{"compound": "Al1 Au1 O8 Se2", "space_group": "C2/m", "method": "SevenNet-0 (machine-learned potential)", "ΔEf [eV/atom]": -0.99}